Formula	Space group	Functional	Result
Heusler Pd2MnSb	Fm-3m	PBE	density 9.53 g/cm³; energy above competing phases 63 meV/atom; cohesive energy 3.80 eV/atom; states at Fermi level 0.40 per eV per atom
Sc2Nb3Si4	P2_1/c, no. 14	PBE	density 5.25 g/cm³; energy above competing phases -81 meV/atom; cohesive energy 6.10 eV/atom; states at Fermi level 0.45 per eV per atom
KInTe2	I4/mcm, no. 140	r2SCAN	density 4.82 g/cm³; energy above competing phases -80 meV/atom; cohesive energy 2.84 eV/atom
NiTaTe2	Pmna, no. 53	PBE	density 8.35 g/cm³; energy above competing phases -2 meV/atom; cohesive energy 4.81 eV/atom; states at Fermi level 0.52 per eV per atom